Calculated properties

We ran r2SCAN meta-GGA on ZrGa3 in I4/mmm and found that its elastic Debye temperature is 429.1 K. We ran DFT (PBEsol) on Pt3Rh2Al intermetallic in Cmmm (at the lattice parameters of Pt3Cu2Al) and found that its elastic Debye temperature is 300.1 K. We ran r2SCAN meta-GGA on Au3Li7 intermetallic in C2/m and found that its elastic Debye temperature is 177.9 K. When Al3 In2 P4 Sb1 in Imm2 is calculated with PET-OMat-S (machine-learned potential), the elastic Debye temperature is 350.6 K. We ran r2SCAN meta-GGA on the niobium cobalt boride NbCo2B4 in Immm (at the lattice parameters of CrCo2B4) and found that its elastic Debye temperature is 990.1 K. We ran PET-OMat-S (machine-learned potential) on WCrPt6 in Pmm2 and found that its elastic Debye temperature is 275.4 K. When Ca10N4SeS3 in P1 is calculated with DFT (PBEsol), the elastic Debye temperature is 411.8 K. When Mg3 N4 Si1 Sr1 in Cm is calculated with r2SCAN meta-GGA, the elastic Debye temperature is 668.8 K. When the strontium zirconium tin oxide Sr2ZrSnO6 in C2/m (at the lattice parameters of Sr2ZrTiO6) is calculated with r2SCAN meta-GGA, the elastic Debye temperature is 497.9 K. When the rubidium strontium zinc sulfide Rb2SrZn2S4 in C2/m is calculated with DFT (PBEsol), the elastic Debye temperature is 238.1 K. When NiAs-type niobium(II) sulfide in P63/mmc (starting model isostructural with NiAs) is calculated with r2SCAN meta-GGA, the elastic Debye temperature is 528.1 K. We ran DFT-LDA on the magnesium lead fluoride Mg2PbF6 in P-31m and found that its elastic Debye temperature is 354.3 K. We ran DFT (PBEsol) on CsNa2Bi intermetallic in Pmmn and found that its elastic Debye temperature is 120.3 K. When the lead mercury telluride Pb3HgTe4 in P-1 (P-1 ordering) is calculated with PET-OMat-S (machine-learned potential), the elastic Debye temperature is 132.7 K. When aluminum(II) oxide (AlO) in P41212 (at the lattice parameters of GaO) is calculated with DFT (PBEsol), the elastic Debye temperature is 560.9 K. When Na3CrH6 in C2/m is calculated with DFT (PBEsol), the elastic Debye temperature is 452.6 K. When the titanium chromium nitride Ti3Cr2N4 in C2/m (4 GPa) is calculated with r2SCAN meta-GGA, the elastic Debye temperature is 849.0 K. We ran DFT (PBEsol) on In2BP2As in I-4m2 and found that its elastic Debye temperature is 309.5 K. When Al3 As2 Sb1 in Immm is calculated with DFT (PBEsol), the elastic Debye temperature is 331.3 K. When the lanthanum thallium telluride LaTlTe2 in R-3m is calculated with DFT (PBEsol), the elastic Debye temperature is 161.7 K. When the barium scandium silver oxide Ba2ScAgO4 in P4/mmm is calculated with DFT (PBEsol), the elastic Debye temperature is 316.0 K. When the aluminum nickel oxide AlNiO3 in R3c is calculated with DFT (PBEsol), the elastic Debye temperature is 760.9 K. We ran DFT (PBEsol) on Ti2IrAl5 in C2/m and found that its elastic Debye temperature is 457.3 K. We ran SevenNet-l3i5 (machine-learned potential) on CaYSe2 in P63/mmc and found that its elastic Debye temperature is 256.9 K. We ran HSE06 hybrid DFT on the platinum silicide PtSi2 in Pnnm (at the lattice parameters of PtGe2) and found that its elastic Debye temperature is 366.5 K. We ran GFN1-xTB (tight binding) on titanium(II) selenide (TiSe) in P-6m2 and found that its elastic Debye temperature is 292.6 K. When the europium nickel antimonide EuNi4Sb2 in P42/mnm is calculated with MACE-MPA-0 (machine-learned potential), the elastic Debye temperature is 260.8 K. We ran r2SCAN meta-GGA on CoSn intermetallic in C2/m and found that its elastic Debye temperature is 366.6 K. We ran r2SCAN meta-GGA on SrCa2PbTe4 in P2/m and found that its elastic Debye temperature is 214.9 K. We ran DFT (PBEsol) on the barium nickel germanide BaNiGe2 in Cmcm (at the lattice parameters of BaNiSn2) and found that its elastic Debye temperature is 162.1 K. We ran r2SCAN meta-GGA on Ge1 Pt2 Sn1 in Fdd2 and found that its elastic Debye temperature is 233.4 K. We ran r2SCAN meta-GGA on the hafnium titanium nitride HfTi2N2 in Immm and found that its elastic Debye temperature is 596.1 K.